Simulation summary

Crystal & Case & Functional & Remark & ¹⁷O QCC (C_Q) [MHz] \\
\hline
underdense amorphous InGaZnO$_{4}$ of density 5.53 g/cm³ & O atom (bonded to 2 In and 1 Ga; 3.81 Å from the defect) at an O vacancy holding two H (charge +2; as one H on metal and a hydroxyl; the missing O was bonded to 2 In, 1 Ga and 1 Zn; nearest metals Ga at 1.7 Å, Zn at 2.0 Å, In at 2.6 Å, In at 2.9 Å and Ga at 3.1 Å) & LAK on r2SCAN geometries & such values missed their lab check; a learned potential made the glass & 4.46 \\